Calculated properties

At the r²SCAN+rVV10 level, Dy3NTe3 in P21/c shows a volume of 28.0 Å³ per atom.
At the DFT (r2SCAN) level, Pt2GaSb in P-6m2 shows a volume of 18.9 Å³ per atom.
At the DFT (r2SCAN) level, Tb2Ni2In in Cmmm shows a volume of 20.3 Å³ per atom.
At the DFT (r2SCAN) level, AlZnON in Pca2₁ shows a volume of 11.0 Å³ per atom.